pristine monoclinic HfO2(001), Xe atom (bonded to 2 F) of intact adsorbed XeF2, adsorbate coverage of 0.95 per nm² by r2SCAN ΔSCF on r2SCAN+rVV10 geometries (remark: its lab check passed, but had no case like this; the surface is metastable, as it has a lower form; at best metastable, as a reacted form is lower; less sure, as electrons probably drifted into a level that the hole pulls down) → Xe 3d5/2 BE (vs. E_vac of the adsorbate-free surface, one-point calibration to experiment) 678.01 eV